DFT results

When the zirconium titanium nitride Zr2Ti3N5 in I4/mmm (-0.75% equibiaxial strain in (001)) is calculated with GGA-PBE, the near-Fermi-level density of states (DOS, window half-width ≈ 0.2 eV) is 0.420 states/eV per atom, the ΔE vs. the undeformed cell is 2.187 meV/atom and the average in-plane stress (tensile positive) is -4.657 GPa.